Relaxed structures from a DFT study of these cases:
- Zn on Ga's site with added H near the interface of Al2O3 on GaN(0001)
- Zn on Ga's site near the interface of Al2O3 on GaN(0001)

They can include metastable forms and reference structures, such as a clean host or a free molecule. Learned potentials proposed many of the starting structures, and made any amorphous part.

A periodic cell (Al52Ga74H5N75O79Zn, charge +1, net moment 1 μB), relaxed in r2SCAN:
286
Lattice="11.4785 0 0 -0.4415 11.47 0 -0.3313 -0.3754 23.6772" pbc="T T T"
N 7.866 5.499 0.036
N 0.799 10.088 0.033
N 8.745 2.46 0.105
N 2.53 4.009 0.066
N 10.956 4.787 0.116
N 6.971 8.552 0.144
N 6.548 0.174 0.216
N 0.339 1.688 0.18
N 4.755 6.264 0.162
N 1.687 7.063 0.243
N 3.912 9.365 0.182
N 10.05 7.833 0.29
N 9.16 10.89 0.28
Ga 5.169 1.486 0.65
Ga 2.161 2.199 0.68
Ga 7.359 3.74 0.661
Ga 4.315 4.468 0.737
Ga 2.551 10.628 0.729
Ga 8.307 0.735 0.839
Ga 10.48 3.011 0.757
Ga 1.228 5.244 0.787
Ga 9.581 6.004 0.794
Ga 6.56 6.751 0.761
Ga 3.486 7.57 0.799
Ga 0.347 8.358 0.823
Ga 5.68 9.83 0.804
Ga 10.972 11.338 0.786
Ga 8.69 9.085 0.875
N 5.202 1.447 2.643
N 2.115 2.209 2.654
N 10.511 2.973 2.713
N 7.406 3.731 2.667
N 4.313 4.49 2.704
N 1.234 5.266 2.734
N 9.621 6.015 2.748
N 6.538 6.787 2.725
N 3.444 7.557 2.739
N 5.667 9.857 2.743
N 2.553 10.625 2.702
N 10.964 11.375 2.734
N 8.298 0.694 2.77
N 0.363 8.333 2.763
N 8.734 9.091 2.8
Ga 6.518 0.186 3.35
Ga 3.447 0.953 3.3
Ga 0.363 1.698 3.347
Ga 5.652 3.218 3.316
Ga 2.555 3.979 3.348
Ga 7.849 5.499 3.349
Ga 4.771 6.271 3.345
Ga 3.892 9.348 3.331
Ga 8.737 2.486 3.359
Ga 10.951 4.748 3.378
Ga 1.681 7.044 3.383
Ga 10.068 7.803 3.381
Ga 6.969 8.567 3.392
Ga 0.805 10.112 3.391
Ga 9.188 10.883 3.387
N 6.526 0.182 5.303
N 3.446 0.969 5.256
N 0.357 1.69 5.308
N 8.75 2.47 5.319
N 5.655 3.233 5.28
N 2.545 3.986 5.311
N 10.951 4.746 5.336
N 7.856 5.517 5.303
N 4.765 6.289 5.303
N 1.672 7.043 5.334
N 10.073 7.806 5.332
N 6.981 8.582 5.337
N 3.902 9.34 5.28
N 0.813 10.111 5.349
N 9.194 10.877 5.336
Ga 2.607 10.648 5.846
Ga 8.296 0.681 5.947
Ga 5.202 1.46 5.929
Ga 7.417 3.74 5.943
Ga 4.32 4.5 5.917
Ga 6.536 6.793 5.943
Ga 3.437 7.567 5.938
Ga 5.654 9.867 5.943
Ga -0.08 -0.086 5.996
Ga 2.109 2.203 5.961
Ga 10.518 2.959 5.977
Ga 1.23 5.264 5.986
Ga 9.617 6.022 5.957
Ga 0.352 8.324 5.995
Ga 8.756 9.088 5.969
N 2.764 10.706 7.791
N 11.35 -0.069 7.929
N 8.275 0.677 7.901
N 5.197 1.471 7.877
N 2.096 2.194 7.927
N 10.525 2.944 7.939
N 7.42 3.735 7.892
N 4.314 4.508 7.863
N 9.593 5.985 7.907
N 6.541 6.806 7.889
N 3.423 7.572 7.891
N 0.315 8.233 7.924
N 8.77 9.08 7.923
N 5.656 9.874 7.892
N 1.222 5.253 7.958
H 1.8 10.461 7.982
Ga 6.508 0.202 8.548
Ga 8.743 2.45 8.54
Ga 5.648 3.242 8.501
Ga 2.573 3.975 8.544
Ga 4.768 6.293 8.487
Ga 6.988 8.604 8.516
Ga 3.912 9.331 8.539
Ga 3.462 0.99 8.587
Ga 0.351 1.649 8.642
Ga 10.911 4.736 8.582
Ga 7.835 5.514 8.561
Ga 1.673 7.056 8.59
Ga 10.041 7.731 8.587
Ga 9.152 10.892 8.575
Zn 0.291 9.928 8.881
N 5.629 3.248 10.424
N 4.778 6.317 10.407
N 6.985 8.661 10.445
N 6.482 0.244 10.49
N 3.395 0.915 10.528
N 8.739 2.443 10.475
N 2.601 3.965 10.503
N 7.808 5.524 10.52
N 10.064 7.736 10.546
N 3.845 9.373 10.466
N 9.216 10.879 10.529
N 0.343 1.623 10.637
N 10.874 4.735 10.554
N 1.693 7.021 10.569
N 0.773 9.989 10.73
Ga 1.222 5.205 11.014
Ga 7.389 3.711 11.054
Ga 4.376 4.553 11.073
Ga 6.507 6.865 11.079
Ga 3.484 7.585 11.092
Ga 8.77 9.102 11.104
Ga 5.628 9.921 11.063
Ga 8.27 0.665 11.181
Ga 5.145 1.515 11.169
Ga 2.12 2.205 11.214
Ga 10.47 2.922 11.152
Ga 2.523 10.602 11.218
Ga 9.526 6.006 11.289
Ga 0.328 8.201 11.323
Ga -0.534 11.282 11.379
H 8.3 0.594 12.713
O 1.098 5.027 12.842
O 6.59 7.392 12.836
O 4.793 1.929 12.936
O 7.317 3.358 12.87
O 4.779 4.775 12.909
O 3.89 7.51 12.885
O 9.083 8.964 12.929
O 5.328 10.004 12.872
O 1.834 2.449 13.046
O 10.391 2.998 13.083
O 9.035 6.128 13.14
O 2.552 10.84 13.097
O 0.218 7.839 13.203
O -0.287 10.747 13.166
Al 5.604 3.3 13.746
Al 8.147 7.675 13.677
Al 0.504 3.59 13.801
Al 5.3 8.393 13.813
Al 8.722 2.899 13.897
Al 4.041 6.067 13.914
Al 4.162 10.908 13.943
Al 0.845 6.367 13.965
Al 10.564 9.203 14.114
Al 1.138 11.139 14.342
Al 2.839 2.398 14.532
O 8.659 1.321 14.749
O -0.286 5.22 14.835
O 2.445 6.186 14.757
Al 9.343 5.733 14.924
O 6.967 8.628 14.857
O 5.54 0.478 15.011
O 4.125 3.589 14.99
O 4.255 9.43 14.972
O 5.088 6.862 15.06
O 9.641 7.627 15.108
O 3.055 0.739 15.217
O 0.435 0.779 15.228
O 6.661 2.976 15.219
O 8.974 4.018 15.188
O 0.713 9.612 15.243
O 9.44 10.247 15.249
Al 10.155 0.506 15.386
O 1.364 3.145 15.358
Al 7.03 1.173 15.595
O 7.533 5.947 15.654
Al 7.951 9.646 15.959
Al 6.502 7.321 16.131
Al 7.457 4.226 16.288
Al 4.505 0.848 16.502
Al 2.441 6.505 16.501
Al -0.142 5.092 16.642
O 7.244 11.099 16.57
Al 0.627 1.997 16.656
Al 4.336 3.964 16.722
Al 4.081 9.172 16.663
O 10.317 1.485 16.841
O 0.749 6.555 16.848
O 2.609 8.222 16.85
Al 0.976 9.062 16.895
O 9.739 5.831 16.966
Al 9.612 7.615 17.031
O 7.962 8.273 17.092
O 6.147 1.456 17.208
O 3.804 2.37 17.276
O 5.914 4.53 17.358
O 3.216 5.213 17.412
O 5.331 8.062 17.35
O 10.761 8.904 17.441
O 0.037 3.59 17.517
O 3.983 10.763 17.464
O 8.495 3.832 17.776
Al 9.525 2.46 18.041
Al 7.13 0.375 18.087
O 1.51 1.413 18.142
O 1.553 9.85 18.472
Al 9.058 5.368 18.702
O 8.48 1.187 18.772
Al 3.285 2.319 18.965
O 9.691 7.223 19.011
Al 5.072 7.681 19.064
Al 10.271 9.314 19.119
Al 1.533 -0.023 19.206
Al 5.888 4.64 19.187
O 5.903 10.797 19.259
O -0.631 11.03 19.305
Al 0.309 3.473 19.385
O 2.138 3.683 19.37
Al 2.923 5.327 19.372
O 4.645 6.014 19.416
O 1.663 6.645 19.443
O 3.747 8.815 19.433
O 8.682 10.128 19.362
Al 4.091 10.655 19.364
O 10.551 2.209 19.497
O 10.7 4.963 19.463
O 3.394 0.603 19.603
Al 1.942 8.448 19.65
Al 9.861 0.506 19.681
O 4.807 3.271 19.663
O 7.527 5.213 19.703
Al -0.202 6.672 19.824
O 6.5 8.095 19.936
Al 7.112 9.69 19.865
O 0.111 8.509 20.084
O 1.58 -0.283 21.137
O 6.73 2.08 21.341
O 0.531 3.616 21.312
O 3.039 5.15 21.301
O 3.98 10.624 21.328
O 9.327 0.633 21.415
Al 5.239 2.94 21.537
O 5.804 4.77 21.53
O 2.039 8.645 21.472
O 3.407 2.288 21.55
O 8.958 3.859 21.577
Al 7.6 5.132 21.638
O 10.79 6.323 21.565
O 7.24 9.76 21.637
Al 3.166 0.459 21.666
O 8.024 6.919 21.724
O 4.834 7.642 21.743
O 10.026 9.264 21.744
Al 2.235 3.647 21.846
Al 0.476 9.589 21.759
Al 8.347 2.134 21.89
Al 10.605 4.521 21.904
Al 6.635 8.068 21.879
Al 4.479 5.897 21.974
Al 3.667 9.002 22
Al 9.63 7.528 22.14
Al 8.764 10.479 22.136
H -0.018 1.291 22.836
H 6.256 -0.229 22.872
H 1.348 6.714 22.899
N 3.097 0.513 23.646
N 5.266 2.868 23.642

A periodic cell (Al52Ga74H5N75O79Zn, charge +1, net moment 1 μB), relaxed in r2SCAN:
286
Lattice="11.4785 0 0 -0.4415 11.47 0 -0.3313 -0.3754 23.6772" pbc="T T T"
N 7.861 5.498 0.039
N 0.795 10.087 0.033
N 8.739 2.46 0.104
N 2.527 4.007 0.073
N 10.953 4.788 0.114
N 6.963 8.552 0.147
N 6.539 0.173 0.224
N 0.336 1.688 0.184
N 4.75 6.264 0.165
N 1.687 7.06 0.243
N 3.908 9.364 0.182
N 10.044 7.832 0.287
N 9.154 10.89 0.282
Ga 5.16 1.485 0.662
Ga 2.161 2.196 0.685
Ga 7.354 3.739 0.666
Ga 4.312 4.469 0.743
Ga 2.548 10.627 0.728
Ga 8.298 0.736 0.837
Ga 10.474 3.013 0.753
Ga 1.224 5.242 0.788
Ga 9.576 6.004 0.793
Ga 6.555 6.75 0.765
Ga 3.483 7.573 0.806
Ga 0.343 8.354 0.817
Ga 5.671 9.828 0.815
Ga 10.967 11.336 0.785
Ga 8.683 9.082 0.872
N 5.189 1.442 2.657
N 2.119 2.203 2.658
N 10.503 2.975 2.71
N 7.4 3.728 2.673
N 4.31 4.489 2.709
N 1.231 5.26 2.735
N 9.615 6.013 2.747
N 6.533 6.785 2.728
N 3.441 7.561 2.747
N 2.549 10.621 2.696
N 10.959 11.372 2.735
N 8.287 0.695 2.768
N 0.358 8.323 2.755
N 8.724 9.085 2.796
N 5.654 9.854 2.755
Ga 3.436 0.936 3.329
Ga 0.361 1.706 3.331
Ga 5.645 3.214 3.325
Ga 6.509 0.184 3.358
Ga 8.732 2.484 3.363
Ga 2.553 3.974 3.351
Ga 10.946 4.75 3.377
Ga 7.845 5.496 3.354
Ga 4.766 6.271 3.35
Ga 1.678 7.038 3.384
Ga 10.062 7.8 3.377
Ga 6.96 8.565 3.397
Ga 3.876 9.354 3.36
Ga 0.81 10.1 3.374
Ga 9.174 10.879 3.369
N 6.518 0.178 5.311
N 3.428 0.938 5.287
N 0.358 1.697 5.29
N 8.75 2.463 5.327
N 5.649 3.223 5.289
N 2.544 3.979 5.314
N 10.948 4.75 5.335
N 7.852 5.512 5.308
N 4.761 6.288 5.306
N 1.671 7.033 5.331
N 10.063 7.803 5.326
N 6.97 8.583 5.342
N 3.875 9.35 5.31
N 0.81 10.081 5.325
N 9.183 10.872 5.319
Ga 5.185 1.448 5.945
Ga 4.318 4.499 5.922
Ga 6.531 6.791 5.946
Ga 3.432 7.567 5.949
Ga -0.499 11.357 5.861
Ga 8.283 0.673 5.953
Ga 2.11 2.198 5.967
Ga 10.52 2.972 5.973
Ga 7.411 3.734 5.951
Ga 1.231 5.258 5.988
Ga 9.611 6.025 5.965
Ga 0.344 8.305 5.992
Ga 8.749 9.086 5.964
Ga 5.636 9.865 5.956
Ga 2.561 10.631 5.974
H 10.493 0.815 7.497
N 11.186 0.125 7.821
N 8.286 0.661 7.917
N 5.183 1.461 7.889
N 2.121 2.206 7.933
N 10.529 2.962 7.948
N 7.421 3.734 7.899
N 4.322 4.514 7.866
N 9.598 6.013 7.913
N 6.54 6.804 7.89
N 3.425 7.575 7.897
N 0.323 8.257 7.915
N 8.761 9.065 7.918
N 5.642 9.875 7.902
N 2.581 10.658 7.893
N 1.224 5.247 7.958
Ga 5.644 3.235 8.506
Ga 4.768 6.302 8.491
Ga 6.972 8.597 8.519
Ga 3.865 9.371 8.537
Ga 6.503 0.202 8.553
Ga 3.439 0.922 8.591
Ga 8.738 2.453 8.555
Ga 2.59 3.984 8.552
Ga 10.905 4.759 8.584
Ga 7.844 5.521 8.563
Ga 1.671 7.05 8.575
Ga 10.076 7.771 8.595
Ga 9.122 10.811 8.636
Ga 0.419 1.747 8.702
Zn 0.92 9.962 8.688
N 5.638 3.256 10.427
N 4.784 6.322 10.41
N 6.993 8.664 10.446
N 6.492 0.246 10.496
N 3.404 0.926 10.545
N 8.745 2.447 10.487
N 2.606 3.975 10.511
N 7.817 5.531 10.521
N 10.071 7.747 10.547
N 3.852 9.379 10.478
N 9.219 10.877 10.548
N 10.878 4.743 10.556
N 1.697 7.03 10.559
N 0.36 1.642 10.655
N 0.799 10.018 10.657
Ga 1.226 5.22 11.013
Ga 7.394 3.721 11.06
Ga 4.383 4.56 11.077
Ga 6.512 6.867 11.081
Ga 3.486 7.591 11.091
Ga 8.774 9.096 11.118
Ga 5.631 9.921 11.062
Ga 8.273 0.67 11.193
Ga 5.154 1.522 11.171
Ga 2.147 2.218 11.243
Ga 10.474 2.935 11.164
Ga 2.534 10.614 11.235
Ga 9.536 6.019 11.29
Ga 0.34 8.241 11.28
Ga -0.504 11.267 11.327
H 8.306 0.598 12.723
O 1.098 5.039 12.84
O 6.596 7.388 12.838
O 4.812 1.938 12.935
O 7.322 3.373 12.877
O 4.778 4.781 12.914
O 3.89 7.507 12.887
O 9.081 8.965 12.937
O 5.346 9.994 12.876
O 1.838 2.47 13.069
O 10.392 3.009 13.088
O 9.039 6.129 13.14
O -0.262 10.738 13.129
O 2.567 10.852 13.115
O 0.226 7.86 13.181
Al 5.604 3.311 13.749
Al 8.15 7.672 13.683
Al 0.499 3.609 13.809
Al 5.305 8.38 13.813
Al 8.722 2.906 13.9
Al 4.03 6.066 13.922
Al 4.182 10.89 13.94
Al 0.84 6.386 13.951
Al 10.575 9.212 14.095
Al 1.138 11.159 14.333
Al 2.823 2.421 14.567
O 8.65 1.329 14.752
O -0.288 5.232 14.83
O 2.432 6.201 14.763
Al 9.343 5.735 14.925
O 6.968 8.623 14.86
O 5.525 0.479 15.014
O 4.117 3.609 14.997
O 4.261 9.42 14.974
O 5.088 6.857 15.061
O 9.648 7.625 15.109
O 0.414 0.799 15.195
O 3.027 0.765 15.245
O 6.654 2.982 15.226
O 8.981 4.017 15.197
O 0.713 9.637 15.243
O 9.44 10.248 15.235
Al 10.141 0.506 15.381
O 1.344 3.168 15.38
Al 7.018 1.176 15.595
O 7.533 5.946 15.651
Al 7.955 9.645 15.956
Al 6.503 7.319 16.133
Al 7.46 4.226 16.294
Al 4.491 0.849 16.505
Al 2.424 6.501 16.511
Al -0.153 5.068 16.637
O 7.244 11.099 16.565
Al 0.612 1.984 16.654
Al 4.342 3.974 16.729
Al 4.073 9.165 16.664
O 2.589 8.225 16.849
O 10.313 1.45 16.853
O 0.745 6.509 16.89
Al 0.978 9.104 16.898
O 9.734 5.827 16.967
Al 9.62 7.612 17.029
O 7.968 8.272 17.091
O 6.139 1.451 17.209
O 3.806 2.381 17.28
O 5.919 4.537 17.366
O 3.225 5.222 17.419
O 5.326 8.057 17.352
O 10.768 8.905 17.441
O -0.014 3.564 17.524
O 3.974 10.76 17.462
O 8.494 3.827 17.781
Al 9.543 2.464 18.041
Al 7.133 0.377 18.085
O 1.504 1.408 18.135
O 1.555 9.863 18.48
Al 9.057 5.366 18.703
O 8.479 1.193 18.772
Al 3.286 2.325 18.966
O 9.695 7.226 19.009
Al 5.069 7.681 19.066
Al 10.266 9.31 19.119
Al 1.526 -0.016 19.213
Al 5.887 4.643 19.195
O 5.899 10.799 19.255
O -0.635 11.026 19.311
Al 0.303 3.469 19.393
O 2.129 3.685 19.36
Al 2.922 5.328 19.375
O 4.644 6.015 19.427
O 3.744 8.816 19.431
O 8.676 10.127 19.36
Al 4.086 10.657 19.36
O 10.551 2.201 19.512
O 10.697 4.96 19.472
O 1.667 6.648 19.457
O 3.391 0.61 19.604
Al 9.855 0.504 19.682
O 4.803 3.276 19.667
O 7.527 5.215 19.708
Al 1.94 8.451 19.651
Al -0.198 6.672 19.821
O 6.497 8.097 19.938
Al 7.106 9.692 19.866
O 0.11 8.511 20.083
O 1.576 -0.276 21.141
O 6.724 2.081 21.345
O 0.531 3.616 21.317
O 3.037 5.144 21.305
O 3.977 10.626 21.326
O 9.319 0.631 21.417
Al 5.234 2.941 21.541
O 5.801 4.77 21.535
O 2.036 8.651 21.473
O 3.404 2.29 21.554
O 8.954 3.859 21.579
Al 7.597 5.132 21.641
O 10.789 6.326 21.564
O 7.234 9.761 21.638
Al 3.165 0.461 21.667
O 8.019 6.92 21.727
O 4.829 7.643 21.745
O 10.021 9.265 21.743
Al 0.471 9.592 21.757
Al 8.342 2.134 21.888
Al 2.232 3.646 21.856
Al 10.602 4.523 21.9
Al 6.629 8.069 21.881
Al 4.475 5.897 21.975
Al 3.664 9.005 22.001
Al 9.626 7.528 22.137
Al 8.759 10.479 22.138
H -0.018 1.291 22.839
H 6.241 -0.231 22.879
H 1.353 6.71 22.899
N 3.094 0.512 23.646
N 5.26 2.866 23.65

A periodic cell (Al52Ga74H5N75O79Zn), relaxed in r2SCAN:
286
Lattice="11.4785 0 0 -0.4415 11.47 0 -0.3313 -0.3754 23.6772" pbc="T T T"
N 7.861 5.492 0.03
N 0.795 10.082 0.03
N 8.742 2.452 0.103
N 2.529 3.999 0.071
N 10.954 4.779 0.109
N 6.963 8.55 0.143
N 6.542 0.168 0.224
N 0.339 1.681 0.182
N 4.752 6.259 0.16
N 1.687 7.056 0.243
N 3.908 9.362 0.183
N 10.046 7.828 0.287
N 9.157 10.885 0.278
Ga 5.162 1.479 0.667
Ga 2.16 2.189 0.693
Ga 7.356 3.732 0.666
Ga 4.314 4.463 0.743
Ga 2.546 10.622 0.738
Ga 8.302 0.728 0.845
Ga 10.477 3.003 0.759
Ga 1.225 5.234 0.785
Ga 9.577 5.994 0.788
Ga 6.558 6.746 0.765
Ga 3.486 7.568 0.806
Ga 0.345 8.352 0.825
Ga 5.671 9.825 0.821
Ga 10.968 11.332 0.792
Ga 8.683 9.081 0.875
N 5.188 1.436 2.655
N 2.115 2.194 2.662
N 10.504 2.964 2.711
N 7.397 3.721 2.665
N 4.31 4.485 2.704
N 1.23 5.249 2.725
N 9.611 6 2.735
N 6.533 6.782 2.723
N 3.445 7.557 2.74
N 2.541 10.616 2.702
N 10.958 11.367 2.734
N 8.29 0.686 2.771
N 0.356 8.32 2.762
N 8.72 9.089 2.794
N 5.65 9.851 2.756
Ga 3.435 0.931 3.335
Ga 5.642 3.209 3.324
Ga 2.552 3.966 3.35
Ga 7.839 5.489 3.349
Ga 4.766 6.267 3.35
Ga 6.511 0.18 3.363
Ga 0.358 1.692 3.352
Ga 8.729 2.478 3.363
Ga 10.944 4.741 3.374
Ga 1.685 7.026 3.362
Ga 10.046 7.79 3.357
Ga 6.956 8.564 3.4
Ga 3.871 9.352 3.364
Ga 0.799 10.107 3.398
Ga 9.182 10.879 3.392
N 6.522 0.174 5.312
N 3.427 0.928 5.29
N 0.354 1.685 5.307
N 8.743 2.46 5.319
N 5.645 3.217 5.284
N 2.547 3.97 5.309
N 10.945 4.741 5.329
N 7.844 5.504 5.3
N 4.762 6.283 5.304
N 1.683 7.01 5.304
N 10.038 7.785 5.301
N 6.968 8.581 5.342
N 3.869 9.348 5.313
N 9.19 10.872 5.338
N 0.784 10.08 5.351
Ga 5.19 1.441 5.939
Ga 7.407 3.726 5.943
Ga 4.319 4.492 5.919
Ga 6.533 6.788 5.943
Ga 3.436 7.562 5.94
Ga 0.335 8.264 5.872
Ga -0.082 -0.092 5.999
Ga 8.294 0.671 5.961
Ga 2.11 2.189 5.968
Ga 10.512 2.954 5.967
Ga 1.231 5.24 5.975
Ga 9.603 6.006 5.95
Ga 8.749 9.085 5.963
Ga 5.634 9.863 5.957
Ga 2.549 10.622 5.98
N 0.282 8.074 7.822
N -0.111 -0.033 7.928
N 8.296 0.664 7.913
N 5.206 1.469 7.885
N 2.106 2.197 7.933
N 10.508 2.974 7.929
N 7.417 3.734 7.892
N 4.318 4.514 7.865
N 1.224 5.236 7.95
N 9.586 5.995 7.902
N 6.546 6.812 7.889
N 3.428 7.578 7.893
N 8.777 9.09 7.918
N 5.645 9.875 7.904
N 2.621 10.669 7.9
H 0.446 9.049 8.036
Ga 6.521 0.199 8.549
Ga 8.736 2.447 8.535
Ga 5.646 3.243 8.501
Ga 2.581 3.969 8.54
Ga 4.775 6.303 8.483
Ga 6.985 8.617 8.509
Ga 3.866 9.374 8.545
Ga 3.474 0.96 8.577
Ga 0.332 1.713 8.619
Ga 10.903 4.753 8.573
Ga 7.832 5.513 8.553
Ga 1.714 7.008 8.577
Ga 10.003 7.743 8.589
Ga 9.213 10.885 8.584
Zn 0.933 10.58 8.859
N 5.638 3.259 10.427
N 4.787 6.324 10.406
N 7.002 8.665 10.443
N 6.494 0.249 10.498
N 3.407 0.926 10.545
N 8.744 2.456 10.474
N 2.606 3.977 10.504
N 10.88 4.749 10.549
N 7.82 5.534 10.516
N 10.076 7.753 10.534
N 3.862 9.379 10.49
N 9.227 10.892 10.536
N 0.35 1.644 10.63
N 1.702 7.032 10.55
N 0.817 10.038 10.711
Ga 1.228 5.217 11.002
Ga 10.477 2.934 11.141
Ga 7.398 3.721 11.051
Ga 4.383 4.56 11.066
Ga 6.519 6.87 11.066
Ga 3.497 7.59 11.086
Ga 8.783 9.115 11.093
Ga 5.646 9.922 11.055
Ga 8.285 0.673 11.174
Ga 5.159 1.524 11.168
Ga 2.13 2.216 11.211
Ga 9.539 6.02 11.275
Ga 0.348 8.248 11.251
Ga 2.565 10.612 11.264
Ga -0.518 11.284 11.356
H 8.312 0.633 12.709
O 1.102 5.042 12.833
O 6.598 7.384 12.831
O 4.818 1.936 12.941
O 7.325 3.381 12.877
O 4.773 4.779 12.911
O 3.888 7.505 12.888
O 9.087 8.973 12.924
O 5.358 9.988 12.875
O 1.839 2.467 13.055
O 10.396 3.01 13.079
O 9.043 6.136 13.132
O 2.582 10.857 13.14
O 0.229 7.868 13.167
O -0.269 10.754 13.157
Al 5.608 3.314 13.741
Al 8.155 7.68 13.662
Al 0.505 3.605 13.79
Al 5.31 8.371 13.804
Al 8.73 2.903 13.886
Al 4.028 6.062 13.918
Al 0.838 6.391 13.937
Al 4.204 10.88 13.94
Al 10.577 9.218 14.083
Al 1.142 11.164 14.343
Al 2.826 2.425 14.552
O 8.65 1.331 14.755
O -0.29 5.243 14.822
O 2.428 6.205 14.76
Al 9.342 5.737 14.913
O 6.974 8.618 14.855
O 5.524 0.477 15.02
O 4.116 3.614 14.997
O 4.274 9.412 14.976
O 5.091 6.849 15.058
O 9.651 7.626 15.104
O 0.418 0.802 15.206
O 6.648 2.982 15.227
O 8.981 4.016 15.186
O 0.721 9.639 15.248
O 9.442 10.247 15.239
O 3.019 0.783 15.262
Al 10.144 0.505 15.377
O 1.342 3.173 15.369
Al 7.018 1.179 15.594
O 7.535 5.941 15.652
Al 7.956 9.641 15.953
Al 6.505 7.315 16.126
Al 7.462 4.224 16.29
Al 4.486 0.852 16.506
Al 2.422 6.498 16.508
Al 0.616 1.985 16.65
Al -0.153 5.065 16.626
O 7.241 11.094 16.562
Al 4.346 3.974 16.729
Al 4.076 9.161 16.664
O 2.591 8.222 16.849
O 10.312 1.447 16.852
O 0.748 6.5 16.9
Al 0.981 9.106 16.899
O 9.735 5.826 16.964
Al 9.624 7.611 17.02
O 7.971 8.269 17.088
O 6.141 1.449 17.21
O 3.811 2.384 17.29
O 5.33 8.053 17.349
O 5.923 4.534 17.37
O 3.23 5.224 17.416
O 10.772 8.901 17.441
O -0.013 3.562 17.517
O 3.975 10.758 17.459
O 8.498 3.825 17.776
Al 9.544 2.46 18.038
Al 7.134 0.372 18.082
O 1.499 1.407 18.135
O 1.559 9.862 18.48
Al 9.061 5.365 18.699
O 8.481 1.189 18.768
Al 3.299 2.328 18.979
O 9.698 7.225 19.008
Al 5.072 7.677 19.064
Al 10.266 9.302 19.121
Al 1.527 -0.016 19.213
Al 5.893 4.641 19.201
O 8.676 10.123 19.349
O 5.9 10.795 19.253
O -0.634 11.021 19.312
Al 0.308 3.466 19.386
O 2.133 3.685 19.351
Al 2.925 5.326 19.373
O 4.646 6.013 19.424
O 3.746 8.813 19.422
Al 4.085 10.654 19.358
O 10.553 2.199 19.508
O 10.702 4.959 19.462
O 1.672 6.646 19.459
O 3.393 0.606 19.598
Al 9.856 0.5 19.678
O 4.81 3.273 19.671
O 7.534 5.213 19.705
Al 1.943 8.449 19.652
Al -0.195 6.668 19.819
O 6.499 8.093 19.934
Al 7.109 9.688 19.863
O 0.115 8.505 20.081
O 1.578 -0.279 21.139
O 6.73 2.08 21.338
O 0.535 3.615 21.309
O 3.041 5.138 21.301
O 3.977 10.621 21.322
O 9.321 0.626 21.411
O 3.402 2.284 21.544
O 5.805 4.769 21.526
O 2.04 8.651 21.47
Al 5.24 2.937 21.552
O 8.958 3.854 21.574
Al 7.602 5.129 21.647
O 10.788 6.32 21.56
O 7.237 9.758 21.633
Al 3.165 0.456 21.675
O 8.022 6.919 21.723
O 4.829 7.641 21.738
O 10.022 9.261 21.734
Al 0.474 9.59 21.762
Al 8.346 2.129 21.892
Al 2.234 3.641 21.86
Al 10.606 4.516 21.903
Al 6.631 8.066 21.884
Al 4.478 5.894 21.976
Al 3.666 9.003 22.008
Al 9.629 7.524 22.139
Al 8.761 10.476 22.139
H -0.014 1.284 22.838
H 6.247 -0.237 22.88
H 1.35 6.71 22.9
N 3.095 0.506 23.646
N 5.261 2.86 23.642
